Computed values

MoNb2TaC4 in Cm, #8, strained +5.4% in shear between [100] and [010]; PBEsol; density of electronic states g(E) within roughly 0.2 eV on either side of the Fermi level 0.308 states/eV per atom; strain energy per atom 26.62 meV/atom; τ 14.44 GPa
NiW3Ti2 in C2, #5, at a pressure of 2 GPa; r2SCAN; density of electronic states g(E) within roughly 0.2 eV on either side of the Fermi level 0.825 states/eV per atom
ZrTi4C2Se in P-6m2, #187; PBEsol; density of electronic states g(E) within roughly 0.2 eV on either side of the Fermi level 0.413 states/eV per atom
MnHf4 in Ibam, #72, under biaxial strain of +1% in the (001) plane, other dimensions fixed; PBEsol (remark: doubtful); density of electronic states g(E) within roughly 0.2 eV on either side of the Fermi level 1.190 states/eV per atom; largest local magnetic moment (spin contribution) 0.769 Bohr magnetons
Ga2GeN in P63/mmc, #194; LDA; density of electronic states g(E) within roughly 0.2 eV on either side of the Fermi level 0.354 states/eV per atom
InPt2 in P63/mmc, #194; LDA (VWN); density of electronic states g(E) within roughly 0.2 eV on either side of the Fermi level 0.312 states/eV per atom
Co3CuAl2 in P3m1; PBEsol+SOC; density of electronic states g(E) within roughly 0.2 eV on either side of the Fermi level 1.009 states/eV per atom; largest local magnetic moment (spin contribution) 1.223 Bohr magnetons; largest magnitude of the atomic orbital moment μ_L 0.057 Bohr magnetons
Ir6CrMo in P4/mmm, #123, uniaxial strain ε = -4.5% along [100]; LDA; density of electronic states g(E) within roughly 0.2 eV on either side of the Fermi level 0.690 states/eV per atom; DOS spin polarization near E_F 35.97 %; largest local magnetic moment (spin contribution) 1.853 Bohr magnetons
Ti2ZrSe6 in C2/m, #12, under biaxial strain of +2% in the (001) plane; MS0; density of electronic states g(E) within roughly 0.2 eV on either side of the Fermi level 0.070 states/eV per atom
MoTe2, sheet; mBEEF; density of electronic states g(E) within roughly 0.2 eV on either side of the Fermi level 0.159 states/eV per atom
CsCl-type FeCo; PBEsol+SOC; density of electronic states g(E) within roughly 0.2 eV on either side of the Fermi level 0.840 states/eV per atom; largest local magnetic moment (spin contribution) 2.690 Bohr magnetons; largest magnitude of the atomic orbital moment μ_L 0.065 Bohr magnetons [observed: ordered moment = 2.9 μB (for Fe, ordered alloy, neutron diffraction and magnetometer)]
PdNiCo2 in P4/nmm, #129; PBEsol; density of electronic states g(E) within roughly 0.2 eV on either side of the Fermi level 1.062 states/eV per atom; DOS spin polarization near E_F -70.87 %; largest local magnetic moment (spin contribution) 1.815 Bohr magnetons; K_u -0.344 MJ/m³; element-resolved orbital moment for the most magnetic element 0.079 Bohr magnetons
Ga4Au3NiCa2 in P-4m2, #115; OFR2; density of electronic states g(E) within roughly 0.2 eV on either side of the Fermi level 0.450 states/eV per atom
Ru2CuAl4 in I4/mmm; r2SCAN+rVV10; density of electronic states g(E) within roughly 0.2 eV on either side of the Fermi level 0.406 states/eV per atom
Au2Ca2AsSb in P3m1, #156; MN15-L; density of electronic states g(E) within roughly 0.2 eV on either side of the Fermi level 0.110 states/eV per atom
Bi5InSr2 in I4/mmm, #139; HSE06; density of electronic states g(E) within roughly 0.2 eV on either side of the Fermi level 0.507 states/eV per atom